Simulation summary

CO on Cl- and NH-terminated β-Si3N4(0001) (6.0 and 6.0 per nm², respectively), coverage 0.67 per nm², intact / rev-vdW-DF2//r2SCAN+rVV10 (remark: not checked against measurements) / ΔE_ads (negative means binding) -0.09 eV
gaseous Ti(OMe)4(SMe2)⁺, doublet, cation of: (dimethyl sulfide)tetramethoxotitanium / ωB97X-D3(BJ) / shortest center-to-ligand Ti-O distance 1.744 Å / longest centre–ligand distance r_max(Ti–O) 1.897 Å / Ti–S separation 3.695 Å / smallest angle subtended at titanium by two bonded oxygen atoms 105 ° / maximum bond angle θ(O-Ti-O) 112 ° / minimum bond angle θ(O–Ti–S) 33 °
clean 2×1-reconstructed Si(001) surface, band of the rock of GeH3 bonded to Si (mixed with the motion of the slab's own bonds; 2 modes per cell) at the reacting site after the step GeH4(g) → GeH3* + H* (at the two atoms of one dimer (bare Si and bare Sn)), 2.4 nm² cell / r2SCAN+rVV10 (remark: the product may have lower forms) / harmonic frequency ω of the band's lowest-frequency mode 469 cm^-1 / harmonic frequency ω of the band's highest-frequency mode 473 cm^-1
clean In2O3(111) (bixbyite, space group Ia-3), C atom (bonded to O and 2 C, and to O of the surface) of intact adsorbed acetylacetone (enol), coverage 0.56 per nm² / HSE06 ΔSCF on r2SCAN+rVV10 geometries (remark: not checked against measurements; at best metastable, as a reacted form is lower) / C 1s photoelectron peak shift on the binding-energy scale, measured from C bonded to O and 2 C in Hacac vapour with heavy neighbours 1.31, 1.38 and 1.49 Å away -0.05 eV
bare Ru(0001) slab, C atom (bonded to H and 2 C, and to Ru of the surface; one of 3 alike) of intact adsorbed aniline, coverage 0.99 per nm² / PBEsol ΔSCF on r2SCAN+rVV10 geometries (remark: not checked against measurements) / core-level C 1s binding-energy shift (relative to C bonded to H and 2 C in gaseous aniline, a mean over 3 such atoms, after adding the adsorbate-free surface's work function) -0.09 eV
Ta at the Σ9 (221)[1-10] symmetric tilt grain boundary in fcc Ir, substituting for Ir 1.7 Å from the boundary plane, one solute atom per 0.89 nm² / r2SCAN (remark: this method missed its lab check) / E_seg relative to a substitutional site in bulk Ir (negative if bound) 0.11 eV
an N vacancy with added H near the interface of Al2O3 on GaN(0001), 0.9 Å into the GaN from interface 2, the N face, (000-1), of GaN against Al2O3 / HISS (remark: one site in one model; not checked against measurements) / binding energy Eb referenced to an isolated H atom, positive for a bound state, with the defect charge unchanged at 0 2.43 eV
clean rutile-type GeO2(110), etch step Cl2(g) → Cl (on 1 Ge) + Cl (on 1 O) (Cl2 breaking its Cl-Cl bond), 1.07 nm² cell / r2SCAN+rVV10 (remark: not checked against measurements; sensitive to the slab's thickness) / initial-state adsorption energy Ead (negative for binding) -0.60 eV / energy of the product state with respect to the non-interacting reactants -0.74 eV
low-density a-InGaZnO4 model with ρ = 5.53 g·cm⁻³, Ga atom (neighbours O at 1.83, 1.84 and 1.86 Å; H at 1.66 Å; nearest metal In at 3.02 Å; 1.66 Å from the defect) at an O vacancy holding one H (charge 0; as H on metal; the missing O was bonded to 2 In, 1 Ga and 1 Zn; nearest metals Ga at 1.8 Å, In at 2.0 Å, In at 2.5 Å, Zn at 2.6 Å and In at 3.2 Å) / r2SCAN (remark: a learned potential made the glass; this form is never the stable one in HSE06) / s-orbital spin population in the atom's PAW sphere 0.010 electrons / np↑ − np↓ within the atomic PAW sphere 0.018 electrons / d spin density integrated over the atom's PAW sphere 0.005 electrons
amorphous SiC:H with a hydrogen content of 42 at.% (simulation cell Si40C44H60), reaction Si-CH3 + HBr → Si-Br + CH4 of one molecule with one Si-CH3 bond, at one 1.89 Å bond picked for a low product, with the attacked Si bonded to 4 C, and the leaving C to 3 H and 1 Si at angles of 104°, 109° and 122° to the bond / r2SCAN+rVV10 (remark: barely checked against measurements; the glass is a bond-switching model; probably about 0.2 eV too low, to judge by coupled cluster on molecules; the highest of 2 saddles; a higher saddle may lie on the way) / ETS (vs. free gas + empty glass) 1.62 eV / activation barrier ΔE‡ referenced to the molecule's most stable precursor state at the bond 1.91 eV
an extra P atom in amorphous Ru72B28, relaxed from the largest voids, mean over sites / RPBE on r2SCAN geometries (remark: the same calculation in r2SCAN missed its lab check; a learned potential made the glass; some hops end in hardly any well; single hops understate the barrier to diffusion) / energy barrier of the most facile single hop 1.37 eV
reaction CH4* → CH3* + H* on Si-terminated tetragonal MoSi2(112) precovered with 6.5 CH3 per nm², 1.24 nm² cell / harmonic transition-state theory on RPBE//rev-vdW-DF2 (remark: the layer has a lower arrangement that the search missed; the surface itself rearranges; may include a further rebuilding of the surface) / log10 of the reactive sticking coefficient at 300 °C, neglecting site blocking by the layer -25.5
Sn at an Ni site in a-Ni60Nb40, mean over sites / r2SCAN (remark: this method missed its lab check; a learned potential made the glass; only 1 site gave a value; sites were chosen for an easy hop of the host's atom) / ΔEa vs Ni self-diffusion, vacancy hop (barrier difference − binding) -0.39 eV
monoclinic hafnium(IV) oxide [P21/c, no. 14], carbon–yttrium complex (C(O)–Y(Hf)), charge +2, spin 1/2, on the O site with 3 Hf at a mean 2.08 Å, about C1 symmetry, nucleus: Hf with 7 O at 2.09 to 2.20 Å, 2.92 Å from the atom with the most spin / DD-PBE0 on HSE06 geometries / net spin within the atom's Voronoi cell 0.010 electrons
Ta [P42/mnm], Ni migration by the interstitial mechanism / RPBE on r2SCAN geometries (remark: not checked against measurements; a lower path may be missing) / solution energy at the highest saddle point, relative to bulk Ni 2.37 eV
initially clean TiN(100) in which N is replaced by 2 O, 5.6 per square nanometre, recoil ejection of TiO from the surface, kick along the outward normal to the group TiO as a whole with ligands that it shared with its neighbours, which has 3 Ti-N, 2 Ti-O and 1 O-Ti bonds to the surface and whose Ti lies 1.77 Å below the highest atom, 0.71 nm² cell at 0 K / r2SCAN / mean length of its Ti-N bonds to the surface before the kick 2.20 Å / mean length of its Ti-O bonds to the surface before the kick 2.02 Å / r(O–Ti) of the bond to the substrate prior to the kick 1.95 Å / d_Ti–O (intragroup, before kick) 1.77 Å / Q_Bader(group) before recoil 0.98 e / atoms-in-molecules (AIM) charge on the kicked Ti before the impulse 2.03 e
alpha-aluminum(III) oxide, carbon–calcium complex (C(Al)–Ca(Al)), charge +1, spin 1/2, about C1 symmetry, nucleus: Ca with 6 O at 2.08 to 2.34 Å, part of the defect, 2.08 Å from the atom with the most spin / r2SCAN on HSE06 geometries (remark: a lower, rearranged state exists; the isotropic part lacks core polarization) / isotropic hyperfine coupling constant a_iso of ⁴³Ca -16.8 MHz / anisotropic ⁴³Ca hyperfine constant b (A∥ = a + 2b) -4.44 MHz
amorphous SiO2 of low density, reaction Si-O + H2 → Si-H + H-O of one molecule with one Si-O bond, at one 1.62 Å bond picked as typical, with the attacked Si bonded to 4 O, and the leaving O to 2 Si at an angle of 129° to the bond / r2SCAN+rVV10 (remark: not checked against measurements; the glass is a bond-switching model) / pre-reactive complex energy relative to the separated reactants (free molecule and empty glass) -0.10 eV
hydroxylated monoclinic ZrO2(-111), with 4.5 bridging OH per nm², surface O atom (bonded to 3 Zr, and to Ga of the adsorbate; 1.0 Å below the adsorbate-free surface's top heavy atom) beside the adsorbed product of the step O-H* + GaMe3 → O-GaMe2* + CH4, coverage 0.75 per nm² / r2SCAN ΔSCF on r2SCAN+rVV10 geometries (remark: its lab check passed, but had no case like this; the product may have lower forms) / binding energy Eb of the oxygen 1s level with respect to the vacuum level of the surface without adsorbates (calibrated to one measured line) 534.63 eV / binding energy offset of the oxygen 1s photoemission peak from the substrate's own peak -0.03 eV / initial-state term of ΔEB(O 1s) relative to the substrate line -0.08 eV / relaxation contribution to the O 1s chemical shift with respect to the substrate peak 0.05 eV
perovskite CaTiO3 with 1 Bi for Ca and 1 Sc for Ti in 8 formula units, one quasi-random cell, stress-free, space group P1, pseudocubic axes a ≤ b ≤ c / PBEsol (remark: not checked against measurements; the perovskite cell's tilts and polarity may come from its cation order; functionals disagree on how polar it is; the cell is polar, so this may be a frozen ferroelectric's response; includes local shifts around the defects) / ionic contribution to the polarization based on formal charges 12.9 μC/cm2
2H-tungsten(IV) selenide, niobium–phosphorus complex (Nb(W)–P(Se)), 2H polytype, at the measured lattice, charge 0, atom: Nb with 1 P at 2.43 Å and 5 Se at 2.56 to 2.59 Å, part of the defect / r2SCAN / net Bader charge on Nb in the ground state 1.43 e
hydroxylated hexagonal La2O3(0001) surface at a coverage of 10.0 OH nm⁻², surface O atom (bonded to O and 5 La; 3.5 Å below the adsorbate-free surface's top heavy atom) beside reacted XeF2 (split into Xe (with no bond to the surface) and 2 × F (on La)), coverage 0.83 per nm² / PBEsol ΔSCF on r2SCAN+rVV10 geometries (remark: its lab check passed, but had no case like this; one of several forms of this termination; the surface is metastable, as it has a lower form; the substrate's O line converged slowly; other products may be lower; a little less sure, as it converged slowly) / binding energy offset of the oxygen 1s photoemission peak from the substrate's own peak 2.98 eV
wurtzite GaN [P63mc], Mg on Ga's site, charge -1, C3v symmetry, local vibrational mode: the highest of 2, 2-fold degenerate, in a phonon gap / RPBE at r2SCAN's lattice (remark: its lab check passed, but had no case like this) / harmonic vibrational wavenumber 367 cm^-1
(001)-oriented polar orthorhombic ZrO2 (space group Pca2_1) between short-circuited titanium-terminated TiN(111) electrodes, 8 cation planes thick, rock-salt TiN strained to fit the film, abrupt single-domain model, polarization counted from cubic fluorite, with 1/2 O removed and 1/2 F added for each outermost cation at its top interface / LDA on r2SCAN+rVV10 geometries (remark: not checked against measurements; a band edge is near the Fermi level in r2SCAN+rVV10, so carriers may spill into the film; electrons in the film probably pin an interface's barrier; such voltages were far off in lab checks, mostly with the wrong sign) / built-in voltage (ΦBn,top − ΦBn,bottom)/q at D = 0 0.12 V
CHNH on Al/Ni-terminated NiAl(110) with 5.3 preadsorbed Al(CH3) per nm², 0.94 nm² cell / RPBE//rev-vdW-DF2 (remark: the same calculation in rev-vdW-DF2 missed its lab check on clean surfaces) / formation energy relative to CH4(g), NH3(g) and H2(g) 2.49 eV / change in E_ads with respect to the pristine surface (positive = less strongly bound) 0.18 eV
non-crystalline In–Ga–Zn oxide with [In]:[Ga]:[Zn] = 1:3:6, O atom (bonded to 1 In and 3 Zn at 1.98 to 2.15 Å), defect-free, quenched sample 8 / r2SCAN (remark: such values missed their lab check; a learned potential made the glass) / NQCC C_Q for ¹⁷O 1.88 MHz / asymmetry parameter of the nuclear quadrupole interaction 0.88
copper [Fm-3m, no. 225], argon atoms randomly occupying copper lattice sites, 2.9 per 100 lattice sites, atoms at rest, averaged over directions / r2SCAN + Kubo-Greenwood on PBEsol geometries (remark: the lattice partly rebuilt itself on relaxing; a cell changed shape, which a film might not allow) / residual resistivity ρ0 14.7 uOhm cm / concentration-normalised residual resistivity of the defects 5.1 μΩ cm per % of sites
amorphous In-Ga-O with In:Ga = 2:1, O atom (bonded to 3 In and 1 Ga; 3.63 Å from the defect) at an O vacancy with one H 2.8 Å away (charge -1; as H on metal; the missing O was bonded to 2 In and 2 Ga; the metals nearest to the vacant site are In at 1.8 Å, Ga at 1.9 Å, In at 2.2 Å, Ga at 2.5 Å and Ga at 3.6 Å) / HSE06 on r2SCAN geometries (remark: such values missed their lab check; a learned potential made the glass; metals trap two of the electrons, and in HSE06 such forms are almost never as stable as charge +1; includes a lasting rearrangement of the glass; the sign means little, as η is near 1) / NQCC C_Q for ¹⁷O -3.79 MHz
wurtzite aluminium nitride [P63mc, no. 186], carbon–lithium complex (C(N)–Li(Al)), charge -2, spin 1/2, about C3v symmetry, nucleus: Al with 4 N at 1.87 to 1.90 Å, 4.25 Å from the atom with the most spin, mean of 6 alike / HSE06 (remark: the isotropic part lacks core polarization) / principal ²⁷Al hyperfine coupling of smallest magnitude 0.50 MHz / intermediate-magnitude principal value of the ²⁷Al hyperfine tensor 0.93 MHz / largest-magnitude principal value of the ²⁷Al hyperfine tensor 1.86 MHz
cleavage of Si3H8* into SiH3SiHSiH3* and H* on CsCl-structured RuSi(110) with Ru/Si termination and 12.3 preadsorbed O per nm², 0.97 nm² cell / rev-vdW-DF2 (remark: this method missed its lab check on clean surfaces' barriers; the surface itself rearranges; an adsorbed state may be short-lived; the layer rearranges into a lower form than its reference; the layer has a lower arrangement that the search missed; the barrier may be too high, as the path starts above the reactants' lowest state; counts from the reactant's rearranged layer; the top may be too high, as its layer is in a higher form than the reactant's; the search may have missed a lower arrangement of the layer; may include a further rebuilding of the surface; a lower path, on which other bonds change too, may exist) / Ea of the reverse step, with the products adsorbed apart as the reference 1.17 eV
non-crystalline In–Ga–Zn oxide with [In]:[Ga]:[Zn] = 2:3:1, O atom (bonded to 2 In and 1 Ga at 1.90 to 2.10 Å), defect-free, quenched sample 4 / r2SCAN (remark: such values missed their lab check; a learned potential made the glass) / NQCC C_Q for ¹⁷O 6.21 MHz / asymmetry parameter of the nuclear quadrupole interaction 0.46
gaseous SnCl2(NMe2), name: dichloro(dimethylamido)tin / binary-encounter-Bethe (BEB) theory on G0W0 levels//ωB97X-D3(BJ) (remark: not checked against measurements) / electron-impact ionisation rate coefficient for Maxwellian electrons at kT = 2 eV 7.2e-16 m³/s / electron-impact ionisation rate coefficient for Maxwellian electrons at kT = 3 eV 5.4e-15 m³/s / electron-impact ionisation rate coefficient for Maxwellian electrons at kT = 5 eV 3.2e-14 m³/s / electron-impact ionisation rate coefficient for Maxwellian electrons at kT = 10 eV 1.5e-13 m³/s